{"formula": "a regular Zn-O bond near the interface of amorphous Al2O3 on amorphous InGaZn4O7", "case": "0.1 Å into the amorphous InGaZn4O7 from interface 2, total charge 0, reaction: Zn-O + H2O → Zn-OH + H-O", "xc": "r²SCAN", "remark": "one path at one site in one model; the bonds that change differ from those named; an end point may not be fully relaxed; the path dips below its end; not checked against measurements", "energy of the reaction-path end point relative to the neutral site and H2O at infinite separation [eV]": 0.61}
{"formula": "amorphous InGaZnO4 (cooled at 3 K/ps)", "case": "O atom (bonded to 2 In and 1 Ga; to 2 In and 2 Ga without the defect; 2.53 Å from the defect) at an O vacancy holding one H (charge -1; as H on metal; the missing O was bonded to 3 Ga; nearest metals Ga at 1.9 Å, Ga at 2.4 Å, Ga at 2.5 Å, Ga at 2.7 Å and Zn at 3.4 Å)", "xc": "HSE06 on r2SCAN geometries", "remark": "such values missed their lab check; a learned potential made the glass; it may ionize in a larger cell; metals trap two of the electrons, and in HSE06 such forms are almost never as stable as charge +1", "C_Q(¹⁷O) [MHz]": 4.24}
{"formula": "gaseous FeCp(CO)", "case": "name: carbonyl(cyclopentadienyl)iron", "xc": "binary-encounter-Bethe (BEB) theory on Hartree-Fock orbitals with an ωB97M-V threshold", "remark": "not checked against measurements; Hartree-Fock's electronic state may differ from DFT's", "rate coefficient for ionization by electron impact (Maxwell–Boltzmann distribution, k_BT_e = 2 eV) [m³/s]": 6.8e-16, "rate coefficient for ionization by electron impact (Maxwell–Boltzmann distribution, k_BT_e = 3 eV) [m³/s]": 4.1e-15, "rate coefficient for ionization by electron impact (Maxwell–Boltzmann distribution, k_BT_e = 5 eV) [m³/s]": 2.2e-14, "rate coefficient for ionization by electron impact (Maxwell–Boltzmann distribution, k_BT_e = 10 eV) [m³/s]": 1.1e-13}
{"formula": "Mo(110) precovered with 0.5 ML O in threefold hollow sites (2×1), with 21.5 F/nm² then adsorbed", "case": "reaction F(g) → F(surface), 1.12 nm² surface cell", "xc": "r2SCAN+rVV10", "remark": "this method missed its lab check; a rebuilt layer, which a real surface needn't reach", "mean energy change of the reaction on going from zero to this coverage [eV]": -4.45}
{"formula": "fluorinated α-phase Al2O3(0001) with 15.3 F per square nanometre", "case": "ligand transfer F* + Ga(CH3)3 → CH3* + GaF(CH3)2, which hands CH3 to a top Al atom (originally bonded to 3 O and 3 F), 1.37 nm² surface cell", "xc": "HSE06-D3(BJ)//r2SCAN+rVV10", "remark": "r2SCAN+rVV10 missed its lab check on barriers", "intrinsic barrier from the adsorbed state [eV]": 1.76, "TS energy relative to separated reactants [eV]": 1.27}
{"formula": "amorphous In-Ga-Zn oxide (In:Ga:Zn = 3:2:1)", "case": "O atom (bonded to 4 In; 3.50 Å from the defect) at interstitial H (charge -1; as H on metal; nearest metals Ga at 1.8 Å, In at 2.0 Å, Zn at 2.4 Å, In at 2.5 Å and Ga at 2.8 Å)", "xc": "LAK on r2SCAN geometries", "remark": "such values missed their lab check; a learned potential made the glass; usually not the lowest form at this charge; includes a lasting rearrangement of the glass", "C_Q(¹⁷O) [MHz]": 2.62}
{"formula": "electron-impact dissociative attachment of MoO2F2 gas forming MoO2F and F⁻", "xc": "CCSD(T)//ωB97X-D3(BJ)", "remark": "not checked against measurements; some of this molecule's thresholds have a large triples correction", "thermochemical threshold at 0 K [eV]": 2.26}
{"formula": "low quartz (SiO2)", "case": "C_O, charge -1, spin 1/2, about C1 symmetry, nucleus: C with 2 Si at 1.74 Å, part of the defect and with the most spin", "xc": "HSE06", "smallest-magnitude principal value of the ¹³C hyperfine tensor [MHz]": -14.1, "middle principal component of the carbon-13 HFC tensor (ordered by magnitude) [MHz]": -16.2, "¹³C hyperfine tensor eigenvalue with the largest absolute value [MHz]": 176, "core contribution to A_iso(¹³C) [MHz]": -71.2}
{"formula": "orthorhombic HfO2", "sg": "Pca21, no. 29", "case": "migration of the C interstitial, path: the lowest for long-range travel along one line, charge -2", "xc": "r²SCAN", "remark": "a rival form or path lies close; not checked against measurements", "lowest principal value of the migration dipole tensor, P_saddle − ⟨P_ground⟩ with the ground state averaged over its orientations (positive when it dilates the lattice) [eV]": -1.6, "intermediate principal value of the saddle-point elastic dipole tensor relative to the orientation-averaged ground state (positive = expansive) [eV]": 4.0, "largest eigenvalue of ΔP_ij = P_ij(saddle) − ⟨P_ij(ground state)⟩ averaged over orientations (positive for lattice expansion) [eV]": 17.6}
{"formula": "hexagonal MoC", "sg": "P-6m2, no. 187", "case": "H bound to the C vacancy, H coordination: 6 Mo + 8 C", "xc": "PBEsol on rescaled r2SCAN geometries", "remark": "not checked against measurements", "interstitial H–vacancy binding energy without zero-point correction (positive = attractive) [eV]": 0.62, "H–vacancy binding energy (relative to interstitial H, positive for attraction, with r2SCAN ZPE correction) [eV]": 0.76}
{"formula": "hydrogen adatom defect on an unsupported β-phase antimonene monolayer", "xc": "HSE06", "remark": "such sites, shapes and spins missed their lab check", "height of hydrogen above the surface atomic plane of the 2D layer (charge state 0) [Å]": 1.33, "net Bader charge of H in the 0 charge state [e]": -0.33, "total magnetic moment (spin only) in charge state -1 [μB]": 0.0, "shortest H–Sb bond length, charge state -1 [Å]": 1.77, "height of hydrogen above the surface atomic plane of the 2D layer (charge state -1) [Å]": 1.19, "net Bader charge of H in the -1 charge state [e]": -0.38}
{"formula": "dissociation of SiHBr* into SiBr* and H* on the Si-terminated TiSi(210) surface (lattice parameters b < c < a)", "xc": "rev-vdW-DF2", "remark": "not checked against measurements", "ΔE of reaction with adsorbates at infinite separation [eV]": 0.22}
{"formula": "polar orthorhombic (Pca21) HfO2 with Sn on 25% of the cation sites", "case": "zero stress, one Hf24Sn8O64 special quasirandom structure (SQS)", "xc": "r2SCAN+rVV10", "effective coordination number (ECN) of Sn": 6.3, "average length of bonds to Sn [Å]": 2.106, "effective coordination number (ECN) of Hf": 6.7, "average length of bonds to Hf [Å]": 2.128, "effective coordination number (ECN) of O": 3.3, "average length of bonds to O [Å]": 2.122}
{"formula": "Mg substituting for Ru at the Σ3 (112)[1-10] symmetric tilt grain boundary in RuAl with the CsCl structure", "case": "solute coverage of one atom per 0.87 nm²", "xc": "r²SCAN", "remark": "not checked against measurements; the host has moments that may be an artifact", "segregation energy at the most stable site, relative to a substitutional site in bulk RuAl (negative = favorable segregation) [eV]": -0.42}
{"formula": "the reaction Si(CH3)(CHCH2)* → SiCHCH2* + CH3* on Al-terminated θ-CuAl2(001)", "xc": "rev-vdW-DF2", "remark": "not checked against measurements", "ΔE of reaction with adsorbates at infinite separation [eV]": 0.46}
{"formula": "the gas-phase dissociative ionization e⁻ + RhI3 → RhI2 + I⁺ + 2 e⁻", "xc": "PBE0-D3(BJ)//ωB97X-D3(BJ)", "remark": "not checked against measurements; includes a large, rough spin-orbit shift; a ground state's spin is unsure", "thermochemical threshold at 0 K [eV]": 11.91}
{"formula": "gas-phase reaction GeCl3(dmp) → GeCl3 + dmp", "case": "dmp: 3-dimethylaminopropyl", "xc": "a collision-limit estimate on ωB97M-V//PBE0-D3(BJ)", "remark": "not checked against measurements", "log10 k_∞ (s⁻¹), upper bound, 200 °C": -15.6, "log10 k_∞ (s⁻¹), upper bound, 300 °C": -9.2, "log10 k_∞ (s⁻¹), upper bound, 400 °C": -4.6}
{"formula": "(100)-oriented Si0.5Ge0.5 with a 2×1 surface whose dimer atoms each carry one Cl", "case": "etch step (*Ge)SiCl3 → *GeCl + SiCl2(g) (SiCl2 leaving; once the site has reacted with 2 HCl), at the Si initially coordinated to three Cl (2.03, 2.03, 2.04 Å) and one Ge (2.43 Å), cleavage of its 2.03 and 2.43 Å bonds, 1.22 nm² surface cell", "xc": "RPBE//r2SCAN+rVV10", "remark": "r2SCAN+rVV10 missed its lab check on desorption; includes the strain of a crowded layer; may include the relief of strain in an etched pit; one random arrangement of the alloy", "energy change on reaction to the separated products [eV]": 0.39, "E_des of the gaseous product [eV]": -0.32}
{"formula": "dimethylaluminum chloride (DMAC) adsorbed on F-terminated Si(111) with one F per outermost Si atom", "case": "not dissociated, surface concentration 0.87E14 cm-2", "xc": "RPBE-D3//r2SCAN+rVV10", "remark": "not checked against measurements; an idealized termination; at best metastable, as a reacted form is lower in r2SCAN+rVV10", "adsorption energy referenced to half a gas-phase [AlMe2Cl]2 molecule [eV]": 0.33}
{"formula": "the gas-phase reaction TiBr4 + SiH4 → TiHBr3 + SiH3Br", "xc": "PBE0-D3(BJ)", "remark": "not checked against measurements", "enthalpy of activation, ΔH‡, at T = 298 K for a single step, with separated reactants as the zero of enthalpy [kJ mol⁻¹]": 109.4, "entropy of activation at 298 K and 1 bar (elementary step, from separated reactants) [J/(mol K)]": -122}
{"formula": "wurtzite AlN with Be on 12.5% of the cation sites and compensating vacancies on 4.17% of the N sites", "case": "stress-free, one quasi-random Al42Be6N46 cell, single domain", "xc": "r2SCAN+rVV10", "clamped-ion e33 [C m⁻²]": -0.38, "piezoelectric tensor component e33, internal-displacement contribution [C m⁻²]": 1.82, "clamped-ion elastic stiffness constant c33 [GPa]": 446}
{"formula": "gas-phase reaction RuCp2 + Si(OH)3(Si(OH)3) → Ru(Si(OH)3)Cp + Si(OH)3(cyclo[CHCHCHCHCH])", "case": "second reactant: a molecular model of an oxygen vacancy, which is an Si-Si bond; surface modeled: silica", "xc": "ωB97X-D3(BJ)", "relative entropy ΔS of the singlet TS in step 1 of 2 at 298 K and 1 bar (separated reactants as zero) [J/(mol K)]": -197.6, "ΔE_ZPE (separated reactants → transition state of singlet step 1 of 2) [kJ mol⁻¹]": 7.0}
{"formula": "dissociative electron ionisation of an isolated C2F molecule giving neutral CF, C⁺ and 2 outgoing electrons", "case": "parent molecule: fluoroethynyl radical", "xc": "ωB97M-V//ωB97X-D3(BJ)", "remark": "not checked against measurements", "thermochemical threshold at 0 K [eV]": 16.57}
{"formula": "vacant O site near the boundary between non-crystalline ZrO2 and non-crystalline SiO2", "case": "layer: amorphous SiO2, distance from interface 1: 3.1 Å, bonded atoms: 2 Si", "xc": "HSE06", "remark": "one site in one model; shallow levels aren't counted", "stable charge state at the VBM of amorphous ZrO2 [e]": 2, "charge state of lowest formation energy at the conduction band minimum of amorphous ZrO2 [e]": 0.00}